BiCuSr (P6$_3$/mmc, #194) was studied in WC, where its calculated band gap equals 0.00 eV.